At the DFT-r2SCAN level, monoclinic Zr₂MoO₆ (space group C2/m) shows an avg. distance from Zr to its 7 NNs of 2.166 Å.